## La2AlVO6 [P21/c]
r2SCAN+U results
mean spins with what they induce (V): 2 μB

## hafnium iron germanide (HfFeGe) [#139]
r2SCAN results
mean spins with what they induce (Fe): 2.57 μB

## eldfellite (sodium iron(III) sulfate)
r2SCAN+U results
mean spins with what they induce (Fe): 5 μB

## Na2LiCrBr6 [R3]
r2SCAN+U+rVV10 results
mean spins with what they induce (Cr): 3 μB

## Lu₂CuB₄O₁₀ [#14]
r2SCAN+U results
mean spins with what they induce (Cu): 1 μB

## C₈H₁₀MnN₁₂ [#2]
r2SCAN+rVV10 results
mean spins with what they induce (Mn): 5 μB

## intermetallic Sc₆CoBi₂ [#189]
r2SCAN results
mean spins with what they induce (Co): 3.24 μB

## vanadium manganese aluminum boride (VMnAlB₂) [#38]
r2SCAN results
mean spins with what they induce (Mn): 2.71 μB

## WO(PO₄) [#19]
r2SCAN+U results
mean spins with what they induce (W): 1 μB

## cesium gadolinium magnesium sulfide (CsGdMgS₃) [#63]
r2SCAN+rVV10 results
mean spins with what they induce (Gd): 7 μB

## KTlMn2Br6 [C2/c]
r2SCAN+U+rVV10 results
mean spins with what they induce (Mn): 5 μB

## lead technetium chloride (PbTcCl₆) [#12]
r2SCAN+rVV10 results
mean spins with what they induce (Tc): 3 μB

## Nb₂(PO₄)₃ [#15]
r2SCAN results
mean spins with what they induce (Nb): 0.50 μB

## cadmium manganese indium chloride (CdMnInCl₅) [#15]
r2SCAN+U+rVV10 results
mean spins with what they induce (Mn): 5 μB

## silver cadmium fluoride (AgCdF₄) [#140]
r2SCAN results
mean spins with what they induce (Ag): 1 μB

## radium gadolinium osmium oxide (Ra₂GdOsO₆) [#225]
r2SCAN results
mean spins with what they induce (Gd): 6.97 μB
mean spins with what they induce (Os): 2.85 μB

## potassium zinc nickel fluoride (K₃Zn₂NiF₉) [#164]
r2SCAN+U results
mean spins with what they induce (Ni): 2 μB

## barium bismuth palladium oxide (Ba₂BiPdO₆) [#12]
r2SCAN results
mean spins with what they induce (Pd): 1 μB

## Tl2NbBr4F2 [I4/mmm]
r2SCAN+rVV10 results
mean spins with what they induce (Nb): 1 μB

## KEuAsO₄ [#11]
r2SCAN+U results
mean spins with what they induce (Eu): 6.99 μB

## Cu₃As₄O₆F₆ [#197]
r2SCAN+U results
mean spins with what they induce (Cu): 1 μB

## intermetallic CoRu₇ [#187]
r2SCAN results
mean spins with what they induce (Co): 1.02 μB

## CuNi₂AsO₆ [#1]
r2SCAN+U results
mean spins with what they induce (Cu): 1 μB

## strontium calcium cobalt oxide (SrCaCoO₄) [#2]
r2SCAN+U results
mean spins with what they induce (Co): 5 μB